With DD-RSH-CAM, we obtain for interstitial Ta in MgTa2O6 (space group P42/mnm) (remark: further charges may be stable) a charge-state transition level (0/−) referenced to the VBM of 4.93 eV and a charge-state transition level (0/−) under the CBM of 0.62 eV.
Calculations on hydrogen at an interstitial site in AgCu2TaSe4 (space group P-42m, tetragonal) with HSE yield a charge-state transition level (+/0) referenced to the VBM of 0.95 eV, a charge-state transition level (+/0) under the CBM of 1.36 eV, a charge-state transition level (0/−) referenced to the VBM of 1.21 eV and a charge-state transition level (0/−) under the CBM of 1.11 eV.
Calculations on an aluminum vacancy in K3AlP2 (space group P-1, triclinic) (Wyck. 2i, x/a = 0.35, y/b = 0.22, z/c = 0.57) with HSE (remark: further charges may be stable) yield a charge-state transition level (+/−) referenced to the VBM of 0.81 eV and a charge-state transition level (+/−) under the CBM of 0.60 eV.
With r²SCAN with HSE06 band edges, we obtain for a tin vacancy in Ti2SnO6 (space group P-31m, trigonal) (remark: further charges may be stable) a charge-state transition level (+/0) referenced to the VBM of 1.06 eV, a charge-state transition level (+/0) under the CBM of 2.42 eV, a charge-state transition level (0/4−) referenced to the VBM of 1.28 eV and a charge-state transition level (0/4−) under the CBM of 2.20 eV.
Calculations on lithium at an interstitial site in MoO3 (space group P6_3/m, hexagonal) with DD-RSH-CAM (remark: further charges may be stable) yield a charge-state transition level (+/0) referenced to the VBM of 4.87 eV and a charge-state transition level (+/0) under the CBM of 1.15 eV.
With r²SCAN+rVV10 with HSE06 band edges, we obtain for I vacancy in Ac3Si2S8I (space group C2/c) a charge-state transition level (+/−) referenced to the VBM of 2.94 eV and a charge-state transition level (+/−) under the CBM of 1.06 eV.
Calculations on C vacancy in C4H8Li2O8 (space group P-1) (site 2i at 0.38 0.84 0.17) with r²SCAN+rVV10 with HSE06 band edges (remark: further charges may be stable) yield a charge-state transition level (2+/0) referenced to the VBM of 1.66 eV, a charge-state transition level (2+/0) under the CBM of 4.78 eV, a charge-state transition level (0/−) referenced to the VBM of 4.97 eV, a charge-state transition level (0/−) under the CBM of 1.48 eV, a charge-state transition level (−/2−) referenced to the VBM of 5.08 eV and a charge-state transition level (−/2−) under the CBM of 1.37 eV.
With r²SCAN, we obtain for B on Al's site next to Zr on Al's site in wurtzite AlN (space group P63mc) a charge-state transition level (2+/+) referenced to the VBM of -0.24 eV, a charge-state transition level (+/0) referenced to the VBM of 3.75 eV and a charge-state transition level (0/−) referenced to the VBM of 4.40 eV.
With PBE0, we obtain for a pair made of an oxygen vacancy and a tin substitutional on hafnium in m-HfO2 a charge-state transition level (2+/0) referenced to the VBM of 3.40 eV, a charge-state transition level (0/−) referenced to the VBM of 5.06 eV and a charge-state transition level (−/2−) referenced to the VBM of 5.46 eV.
With r²SCAN+rVV10 with HSE06 band edges, we obtain for C on O's site in PtO2N2 (space group R-3m) (remark: further charges may be stable) a charge-state transition level (0/−) referenced to the VBM of 2.34 eV and a charge-state transition level (0/−) under the CBM of 1.01 eV.
Calculations on a copper vacancy in Dy3CuGeSe7 (space group P6_3, hexagonal) with HSE (remark: further charges may be stable; 4f levels left out) yield a charge-state transition level (+/−) referenced to the VBM of 0.22 eV and a charge-state transition level (+/−) under the CBM of 1.82 eV.
With r²SCAN with HSE06 band edges, we obtain for a vanadium substitutional on gallium in ordered In0.75Ga0.25N (space group Cm, monoclinic) (remark: further charges may be stable) a charge-state transition level (2+/+) referenced to the VBM of 0.98 eV, a charge-state transition level (2+/+) under the CBM of 0.03 eV, a charge-state transition level (+/0) referenced to the VBM of 1.00 eV and a charge-state transition level (+/0) under the CBM of 0.01 eV.
Calculations on Pd vacancy in LaPdSbO6 (space group P312) with HSE (remark: further charges may be stable) yield a charge-state transition level (2−/4−) referenced to the VBM of 2.09 eV and a charge-state transition level (2−/4−) under the CBM of 1.46 eV.
With r²SCAN with HSE06 band edges, we obtain for a lithium substitutional on zinc in ordered Mg0.5Zn0.5S (space group P-4m2, tetragonal) (remark: further charges may be stable) a charge-state transition level (0/−) referenced to the VBM of 0.83 eV and a charge-state transition level (0/−) under the CBM of 2.97 eV.
Calculations on C on N's site next to a vacancy of N in wurtzite GaN (space group P63mc) with HSE yield a charge-state transition level (2+/0) referenced to the VBM of 0.89 eV and a charge-state transition level (2+/0) under the CBM of 2.30 eV.
With DD-RSH-CAM, we obtain for an oxygen vacancy in Ba2CaPd3O6 (space group Fmmm, orthorhombic) (Wyckoff position 32p at (0.19, 0.12, 0.4)) a charge-state transition level (+/0) referenced to the VBM of 1.22 eV, a charge-state transition level (+/0) under the CBM of 2.87 eV, a charge-state transition level (0/−) referenced to the VBM of 2.60 eV, a charge-state transition level (0/−) under the CBM of 1.50 eV, a charge-state transition level (−/2−) referenced to the VBM of 3.71 eV and a charge-state transition level (−/2−) under the CBM of 0.39 eV.